DFT results

| crystal | case | functional | remark | result |
|---|---|---|---|---|
| amorphous ternary oxide containing gallium and zinc in a mole ratio of 1 to 1 | Ga atom (bonded to 4 O at 1.78 to 1.89 Å) (the higher in coupling of 2 such), pristine structure from quench run 4 | HSE06 on r2SCAN geometries | such values missed their lab check; a learned potential made the glass; the sign means little, as η is near 1 | quadrupole coupling C_Q of ⁷¹Ga 18.9 MHz |
| amorphous phase of In-Ga-Zn-O with 1:4:1 cation stoichiometry | Ga atom (bonded to 4 O; 2.75 Å from the defect) at an O vacancy holding one H (charge +1; as H on metal; the missing O was bonded to 1 In, 1 Ga and 1 Zn; nearest metals Ga at 2.1 Å, Zn at 2.1 Å, In at 2.7 Å, Ga at 2.7 Å and Zn at 3.1 Å) | HSE06 on r2SCAN geometries | such values missed their lab check; a learned potential made the glass; the sign means little, as η is near 1 | quadrupole coupling C_Q of ⁷¹Ga 10.7 MHz |
| amorphous ternary oxide containing gallium and zinc in a mole ratio of 2 to 1 | Ga atom (bonded to 4 O; 2.94 Å from the defect) at interstitial H (charge -1; as H on metal; nearest metals Ga at 1.6 Å, Ga at 2.5 Å, Zn at 2.6 Å, Ga at 2.9 Å and Ga at 3.1 Å) | r²SCAN | such values missed their lab check; a learned potential made the glass; usually not the lowest form at this charge; the sign means little, as η is near 1 | quadrupole coupling C_Q of ⁷¹Ga 13.3 MHz; field-gradient asymmetry η 0.96 |
| amorphous Ga2O3 | Ga atom (bonded to 5 O at 1.82 to 2.10 Å), defect-free, quenched sample 8 | r²SCAN | such values missed their lab check; a learned potential made the glass | quadrupole coupling C_Q of ⁷¹Ga -15.3 MHz; field-gradient asymmetry η 0.87 |
| amorphous In-Ga oxide (In:Ga = 1:2) | Ga atom (bonded to 4 O at 1.82 to 1.88 Å), defect-free, quenched sample 7 | r²SCAN | such values missed their lab check; a learned potential made the glass | quadrupole coupling C_Q of ⁷¹Ga -19.5 MHz; field-gradient asymmetry η 0.53 |
| amorphous phase of In-Ga-Zn-O with 2:1:3 cation stoichiometry | Ga atom (bonded to 4 O; to 5 O without the defect; 3.84 Å from the defect) at an O vacancy (charge +2; the missing O was bonded to 3 In and 1 Zn; nearest metals In at 2.1 Å, In at 2.4 Å, In at 2.7 Å, Zn at 2.8 Å and Zn at 3.4 Å) | r²SCAN | such values missed their lab check; a learned potential made the glass; includes a lasting rearrangement of the glass | quadrupole coupling C_Q of ⁷¹Ga 23.6 MHz; field-gradient asymmetry η 0.42 |
| amorphous Ga-Zn oxide (Ga:Zn = 5:1) | Ga atom (bonded to 5 O; 3.23 Å from the defect) at an O vacancy with one H 2.2 Å away (charge -1; as H on metal; the missing O was bonded to 2 Ga and 1 Zn; the metals nearest to the vacant site are Ga at 1.4 Å, Ga at 1.6 Å, Zn at 2.4 Å, Ga at 2.7 Å and Zn at 3.1 Å) | r²SCAN | such values missed their lab check; a learned potential made the glass; metals trap two of the electrons | quadrupole coupling C_Q of ⁷¹Ga 14.0 MHz; field-gradient asymmetry η 0.29 |
| amorphous In-Ga-Zn oxide (In:Ga:Zn = 1:2:1) | Ga atom (bonded to 4 O; 3.30 Å from the defect) at an O vacancy holding one H (charge -1; as H on metal; the missing O was bonded to 1 In, 1 Ga and 1 Zn; nearest metals In at 1.6 Å, Zn at 1.9 Å, Ga at 2.1 Å, Ga at 3.1 Å and Ga at 3.3 Å) | r²SCAN | such values missed their lab check; a learned potential made the glass; it may ionize in a larger cell; metals trap two of the electrons, and in HSE06 such forms are almost never as stable as charge +1; includes a lasting rearrangement of the glass; the sign means little, as η is near 1 | quadrupole coupling C_Q of ⁷¹Ga -8.1 MHz; field-gradient asymmetry η 0.93 |
| amorphous phase of In-Ga-Zn-O with 3:1:1 cation stoichiometry | Ga atom (with a share of the trapped electrons; neighbours O at 1.91, 1.91 and 2.01 Å; nearest metal In at 2.86 Å; 1.44 Å from the defect) at an O vacancy with one H 2.9 Å away (charge -1; as H on metal; the missing O was bonded to 2 In, 1 Ga and 1 Zn; the metals nearest to the vacant site are Ga at 1.4 Å, In at 2.0 Å, In at 2.2 Å, Zn at 2.4 Å and Ga at 3.2 Å) | LAK on r2SCAN geometries | such values missed their lab check; a learned potential made the glass; the structure isn't a minimum in HSE06; it may ionize in a larger cell; metals trap two of the electrons, and in HSE06 such forms are almost never as stable as charge +1 | quadrupole coupling C_Q of ⁷¹Ga -26.4 MHz; field-gradient asymmetry η 0.65 |
| amorphous In-Ga oxide (In:Ga = 1:5) | Ga atom (bonded to 5 O; to 6 O without the defect; 2.77 Å from the defect) at an O vacancy holding two H (charge +2; as one H on metal and a hydroxyl; the missing O was bonded to 3 Ga; nearest metals Ga at 1.9 Å, Ga at 1.9 Å, Ga at 3.1 Å, Ga at 3.8 Å and Ga at 3.9 Å) | HSE06 on r2SCAN geometries | such values missed their lab check; a learned potential made the glass | quadrupole coupling C_Q of ⁷¹Ga -16.0 MHz |
| amorphous ternary oxide containing indium and gallium in a mole ratio of 1 to 1 | Ga atom (bonded to 5 O; 2.69 Å from the defect) at interstitial H (charge +1; as a hydroxyl; nearest metals In at 2.5 Å, Ga at 2.7 Å, In at 2.7 Å, In at 2.8 Å and Ga at 2.9 Å) | LAK on r2SCAN geometries | such values missed their lab check; a learned potential made the glass | quadrupole coupling C_Q of ⁷¹Ga 24.9 MHz |
| amorphous InGaZnO4 of low density (5.24 g/cm³) | Ga atom (bonded to 4 O; 3.66 Å from the defect) at interstitial H (charge -1; as a hydroxyl; nearest metals Zn at 2.5 Å, Zn at 2.6 Å, In at 2.8 Å, Ga at 2.9 Å and Zn at 3.1 Å) | LAK on r2SCAN geometries | such values missed their lab check; a learned potential made the glass; the structure isn't a minimum in HSE06; metals trap two of the electrons, and in HSE06 such forms are almost never as stable as charge +1 | quadrupole coupling C_Q of ⁷¹Ga 21.6 MHz |
| amorphous phase of In-Ga-Zn-O with 10:1:1 cation stoichiometry | Ga atom (bonded to 5 O; 2.48 Å from the defect) at interstitial H (charge -1; as a hydroxyl; nearest metals Ga at 2.5 Å, In at 2.7 Å, In at 2.9 Å, In at 2.9 Å and In at 2.9 Å) | HSE06 on r2SCAN geometries | such values missed their lab check; a learned potential made the glass; metals trap two of the electrons, and in HSE06 such forms are almost never as stable as charge +1; the sign means little, as η is near 1 | quadrupole coupling C_Q of ⁷¹Ga -14.2 MHz |
| amorphous In-Ga-Zn oxide (In:Ga:Zn = 3:2:1) | Ga atom (bonded to 4 O; to 5 O without the defect; 2.46 Å from the defect) at interstitial H (charge -1; as a hydroxyl; nearest metals Ga at 2.4 Å, Ga at 2.5 Å, In at 2.6 Å, In at 2.9 Å and Ga at 3.3 Å) | r²SCAN | such values missed their lab check; a learned potential made the glass; metals trap two of the electrons, and in HSE06 such forms are almost never as stable as charge +1 | quadrupole coupling C_Q of ⁷¹Ga 24.5 MHz; field-gradient asymmetry η 0.15 |
| amorphous In-Ga oxide (In:Ga = 2:1) | Ga atom (neighbours O at 1.81, 1.82 and 1.85 Å; H at 1.65 Å; nearest metal In at 3.21 Å; 1.65 Å from the defect) at an O vacancy holding one H (charge +1; as H on metal; the missing O was bonded to 2 In and 1 Ga; nearest metals Ga at 1.9 Å, In at 2.1 Å, In at 2.7 Å, In at 3.3 Å and In at 3.5 Å) | HSE06 on r2SCAN geometries | such values missed their lab check; a learned potential made the glass | quadrupole coupling C_Q of ⁷¹Ga 9.8 MHz; field-gradient asymmetry η 0.46 |
| amorphous ternary oxide containing indium and gallium in a mole ratio of 3 to 1 | Ga atom (bonded to 5 O; 2.61 Å from the defect) at an O vacancy (charge +2; the missing O was bonded to 3 In and 1 Ga; nearest metals In at 2.1 Å, In at 2.2 Å, In at 2.6 Å, Ga at 2.6 Å and In at 3.6 Å) | HSE06 on r2SCAN geometries | such values missed their lab check; a learned potential made the glass | quadrupole coupling C_Q of ⁷¹Ga -18.2 MHz |